DFT results

compound & system & method & remark & result \\
\hline
hydroxylated (0001) slab of hexagonal La$_{2}$O$_{3}$ (OH coverage: 10.0 nm⁻²) & Al atom (in C4H10Al; bonded to 2 C, and to 2 O of the surface) of the adsorbed product of the step O-H* + AlEt3 → O-AlEt2* + C2H6, adsorbed at an areal density of 0.83/nm² & r2SCAN on r2SCAN+rVV10 geometries & one of several forms of this termination; the surface is metastable, as it has a lower form; the product may have lower forms; a little less sure, as it converged slowly & Bader charge of Al with the core hole (hole charge included) 2.56 e; core-hole-induced increase in the adsorbate's Bader electron count (overestimates CT) 0.29 \\
bare Al(111) & surface Al atom (bonded to 9 Al, and to C of the adsorbate; 0.2 Å above the adsorbate-free surface's top heavy atom; one of 2 alike) beside intact adsorbed CF2, coverage 0.91 per nm² & r2SCAN on r2SCAN+rVV10 geometries & at best metastable, as a reacted form is lower & ground-state Bader charge of Al 0.73 e; Bader charge of Al with the core hole (hole charge included) -0.59 e \\